First-principles data

[DFT-r2SCAN] wurtzite GaN, nitrogen monovacancy adjacent to hydrogen in an interstitial position, charge 0, atom: Ga with 1 H at 1.67 Å and 3 N at 1.92 to 1.93 Å, 1.7 Å from the defect (remark: the vacancy's electrons may be shared out unevenly): ground-state partial charge on gallium from Bader analysis = 1.51 e, Bader charge difference Δq of Ga (defective minus pristine crystal) = -0.10 e
[DFT-r2SCAN] β-Ga2O3 (C2/m), C on O's site next to F on O's site, charge +1, on the O site with 3 Ga at 1.84 to 1.94 Å, atom: Ga with 4 O at 1.93 to 2.24 Å, 1 C at 1.95 Å and 1 F at 2.26 Å, 2.0 Å from the defect: ground-state partial charge on gallium from Bader analysis = 1.79 e, Bader charge difference Δq of Ga (defective minus pristine crystal) = -0.21 e